First-principles data

Task: estimate the r2SCAN-D4//ωB97X-D3(BJ) result for the gas-phase ion-pair formation e⁻ + HfCl(NMe2) → HfCl⁻ + NMe2⁺ (rearranged) + e⁻ (remark: not checked against measurements; the spin-orbit correction may lower a closed shell slightly too much).
Answer: thermodynamic threshold (T = 0 K) 9.46 eV

Q: What does r2SCAN on r2SCAN+rVV10 geometries give for a C atom (bonded to H, 2 C and Mg; one of 6 alike) of intact adsorbed MgCp2 on bare TiN(100) surface (surface coverage 0.86 nm⁻²) (remark: partly dissociated, with a bond stretched by over 18%)?
A: The net Bader charge of the carbon atom in the ground state is -0.17 e and the CLS_max − CLS_min for C 1s over like atoms (initial state) is 0.14 eV.

Task: estimate the rev-vdW-DF2 result for MoHCp(CO)3 adsorbed on Mo(110) precovered with 9.1 CO per nm² (periodic surface cell of 1.75 square nanometres) (remark: this method missed its lab check on clean surfaces).
Answer: binding energy to the surface (negative if bound) -4.14 eV

Q: What does RPBE//rev-vdW-DF2 give for the cyclo[CH(SiCl3)CHCHCHCH]* → cyclo[CH(SiCl2)CHCHCHCH]* + Cl* step on ZrSi2(021) (Si termination, axes c < a < b) (remark: DFT didn't follow the whole path)?
A: The E_a from the adsorbed reactant is 1.61 eV and the TS energy vs. gas-phase reactant is 1.62 eV.